Calculated properties

r2SCAN+rVV10 predicts that SrTiO3(100) [Pm-3m] deposited on Ba2CaWO6(110) [I4/m] has a work of separation W_sep of 1.44 J/m2, a shortest nearest-neighbor distance across the interface of 2.00 angstrom and a dipole potential step across the interface of 1.21 eV.

r2SCAN+rVV10 gives PbSe(110) [Fm-3m] deposited on Ba4Ta2O9(0001) [P6_3/m] a work of separation W_sep of 0.78 J/m2, a shortest nearest-neighbor distance across the interface of 2.31 angstrom and a dipole potential step across the interface of 2.98 eV.

r2SCAN meta-GGA predicts that ScSi/Si(100), with segregated Te has an interfacial energy of 1.02 J/m2.

r2SCAN+rVV10 with HSE06 band edges predicts that R-3m SnSb2Te4(0001) on Pbam Bi2Al4O9(010) has a valence band discontinuity ΔEv (positive if higher in SnSb2Te4) of 1.76 eV and a conduction band discontinuity ΔEc (positive if higher in SnSb2Te4) of -1.88 eV.

r2SCAN+rVV10 predicts that AlSb(110) [F-43m] deposited on CoCr2O4(110) [Fd-3m] has a work of separation W_sep of 1.85 J/m2, a shortest nearest-neighbor distance across the interface of 1.77 angstrom and a dipole potential step across the interface of 0.07 eV.

r2SCAN+rVV10 with HSE06 band edges predicts that P63mc ZnO(0001)A on R-3m NaScO2(0001) has a valence band discontinuity ΔEv (positive if higher in ZnO) of 0.82 eV and a conduction band discontinuity ΔEc (positive if higher in ZnO) of -2.45 eV.

r2SCAN+rVV10 gives MoTe2(001) [P2_1/m] deposited on ZrSiO4(100) [I4_1/amd] a shortest nearest-neighbor distance across the interface of 3.08 angstrom and a dipole potential step across the interface of -0.01 eV.

r2SCAN with HSE06 band edges gives TiSi2/Si(100), with segregated La (remark: this method failed its lab check) an n-SBH of 0.40 eV and a p-SBH of 0.72 eV.

HSE06 hybrid DFT predicts that interstitial Cl at the PtSi(110)/Si0.5Ge0.5(111) interface (1.25×10¹⁴ per cm²) (remark: a lone dopant may differ; an idealized interface; the same calculation in r2SCAN failed its lab check) has an energy change on moving from the main interface site to an interstitial site in the interior of Si0.5Ge0.5 of 2.61 eV, a relative energy of the interface interstitial (main interface site as zero) of 0.00 eV and an energy change on moving from the main interface site to an interstitial site in the interior of PtSi of 5.19 eV.

r2SCAN+rVV10 gives Ti2InN(10-10) [P6_3/mmc] deposited on MgF2(100) [P4_2/mnm] a shortest nearest-neighbor distance across the interface of 2.05 angstrom and a dipole potential step across the interface of -0.16 eV.

r2SCAN with HSE06 band edges gives HfSi2/6H-SiC(000-1) (remark: this method failed its lab check) an n-SBH of 1.51 eV and a p-SBH of 1.40 eV.

r2SCAN+rVV10 with HSE06 band edges gives NiSb(0001) [P6_3/mmc] deposited on Si3N4(0001) [P6_3/m] (remark: this method failed a lab check: a barrier's change between two metals on one substrate) an n-SBH of 4.79 eV and a p-SBH of 1.00 eV.

r2SCAN+rVV10 with HSE06 band edges predicts that a CdZnTe2(100) [P-4m2] [zincblende (110)]/InGaP2(112) [P-4m2] [zincblende (110)] heterostructure has a valence band discontinuity ΔEv (positive if higher in CdZnTe2) of -0.30 eV and a conduction band discontinuity ΔEc (positive if higher in CdZnTe2) of -0.55 eV.

r2SCAN with HSE06 band edges gives IrO2/GaP(100) (remark: this method failed a lab check: a barrier's change between two contacts on one III–V crystal; this method failed a lab check: a barrier's change between two nitrides or other such compounds on Si or Ge) an n-SBH of 1.46 eV and a p-SBH of 0.77 eV.

r2SCAN+rVV10 gives ZrSi2(010) [Cmcm] deposited on Ba3V2O8(01-12) [R-3m] (remark: this method failed a lab check: work of separation) a work of separation W_sep of 0.98 J/m2.

r2SCAN+rVV10 with HSE06 band edges predicts that V2AlC(0001) [P6_3/mmc] deposited on CaAl4O7(11-1) [C2/c] (remark: this method failed a lab check: a barrier's change between two metals on one substrate) has an n-SBH of 1.80 eV and a p-SBH of 4.08 eV.

r2SCAN with hybrid band edges gives amorphous Nb0.8B0.2O2.3 deposited on GaN (remark: a learned potential made the glass; this method failed a lab check: barrier for electrons) a conduction band discontinuity ΔEc (positive if higher in Nb0.8B0.2O2.3) of 0.533 eV.

r2SCAN+rVV10 predicts that RuB2(100) [Pmmn] deposited on KErS2(0001) [R-3m] (remark: this method failed a lab check: work of separation) has a work of separation W_sep of 0.41 J/m2.

r2SCAN+rVV10 predicts that CuAl(001) [C2/m] deposited on CdS(110) [F-43m] has a shortest nearest-neighbor distance across the interface of 2.28 angstrom and a dipole potential step across the interface of -0.19 eV.

r2SCAN+rVV10 gives GaP(110) [F-43m] deposited on ZnGeAs2(110) [I-42d] an ideal work of separation of 1.83 J/m2, a distance between the closest film and substrate atoms of 2.33 angstrom and a potential energy step across the interfacial dipole layer of 0.06 eV.

r2SCAN+rVV10 with HSE06 band edges gives P213 CoSi(100) on Ia-3 Lu2O3(100) (remark: this method failed a lab check: a barrier's change between two metals on one substrate) an n-SBH of 2.20 eV and a p-SBH of 3.51 eV.

r2SCAN+rVV10 gives Ta2N(0001) [P-31m] deposited on HfB2(0001) [P6/mmm] a work of separation W_sep of 8.98 J/m2, a shortest nearest-neighbor distance across the interface of 2.41 angstrom and a ΔΦ (Ta2N relative to HfB2) of -1.36 eV.

r2SCAN+rVV10 predicts that BaS3(100) [P-42_1m] deposited on Mg3NF3(100) [Pm-3m] has a work of separation W_sep of 0.42 J/m2, a shortest nearest-neighbor distance across the interface of 2.57 angstrom and a dipole potential step across the interface of 0.24 eV.

r2SCAN meta-GGA gives WNi4/GaN(0001) an interfacial energy of 2.37 J/m2.

HSE06 hybrid DFT gives interfacial Pd_Ti in TiSi(101)/Si(001) (1.69×10¹⁴ per cm²) (remark: another sort of site lies lower; a lone dopant may differ; an idealized interface; the same calculation in r2SCAN failed its lab check) a relative energy of the interface interstitial (main interface site as zero) of -1.10 eV, an E_rel (Ti site, TiSi atomic layer 2, main interface site = 0) of 0.00 eV, an E_rel (replacing Ti, TiSi atomic layer 3, ref. main interface site) of -0.02 eV and an energy at the Ti site in bulk TiSi relative to the main interface site of -0.01 eV.

r2SCAN+rVV10 with HSE06 band edges predicts that Sc3InN(110) [Pm-3m] deposited on La2Hf2O7(110) [Fd-3m] (remark: this method failed a lab check: a barrier's change between two metals on one substrate) has an n-SBH of 1.17 eV and a p-SBH of 4.74 eV.

r2SCAN+rVV10 predicts that a film of Cd(0001) on α-MoB-structured MoB(110) has a work of separation W_sep of 1.96 J/m2, an adhesion energy Wad (capped at twice the metal's surface energy) of 0.92 J/m2, a wetting angle θ of 0 ° and an equilibrium interface separation deq of 2.02 angstrom.

r2SCAN+rVV10 with HSE06 band edges predicts that F-43m BAs(110) on Pca21 HfO2(100) has a valence band discontinuity ΔEv (positive if higher in BAs) of 4.11 eV and a conduction band discontinuity ΔEc (positive if higher in BAs) of -0.18 eV.

HSE06 with spin–orbit coupling predicts that the Ge/InxAl1−xAs (x = 0.25) heterojunction on Ge(110) has a valence band discontinuity ΔEv (positive if higher in Ge) of 0.929 eV, a calculated Eg(Ge) of 0.716 eV and a calculated Eg(In0.25Al0.75As) of 1.659 eV.

r2SCAN meta-GGA gives substitutional Sc on the Al or In site at the In0.5Al0.5As/InP(001) heterointerface (1.43×10¹⁴ per cm²) an interfacial segregation energy relative to bulk InP of -0.01 eV, an interfacial segregation energy relative to bulk In0.5Al0.5As of -0.17 eV, an impurity transfer energy from bulk InP to bulk In0.5Al0.5As of 0.16 eV and a shift in band alignment of In0.5Al0.5As with respect to InP of 0.00 eV.

r2SCAN with HSE06 band edges predicts that ZrNi2Si2/Ge(110) (remark: this method failed its lab check) has an n-SBH of 0.52 eV and a p-SBH of 0.13 eV.

r2SCAN+rVV10 gives NdHg(100) [Pm-3m] deposited on CdSiAs2(101) [I-42d] a shortest nearest-neighbor distance across the interface of 2.64 angstrom and a dipole potential step across the interface of -0.85 eV.